Au1 Pd1 Sn8 (space group C222, #21), -3% biaxial strain in the (100) plane by PET-OMAD-S (machine-learned potential) -> total energy per atom referenced to zero strain 12.51 meV atom⁻¹, half-trace of the in-plane stress tensor (compression negative) -2.957 GPa
Al2 As1 P1 (space group R3m, #160), -0.5% biaxial strain in the (0001) plane by PET-MAD-S 1.6 (machine-learned potential) -> total energy per atom referenced to zero strain 0.525 meV atom⁻¹, half-trace of the in-plane stress tensor (compression negative) -0.813 GPa
YScTa2O8 (space group P2), +1.5% uniaxial strain along [100] by MACE-MPA-0 (machine-learned potential) -> total energy per atom referenced to zero strain 1.358 meV atom⁻¹, uniaxial stress (tension positive) 2.383 GPa
cubic CsPbBr3 (space group Pm-3m, #221), +1.8% shear strain between [001] and [110] by CHGNet 0.3.0 (machine-learned potential) -> total energy per atom referenced to zero strain 0.074 meV atom⁻¹, shear stress 0.029 GPa